DFT results

| Compound | Space group | Functional | Conduction-band effective mass [m₀] |
|---|---|---|---|
| AlB3N2P2 | Cm, monoclinic | LDA | 0.79 |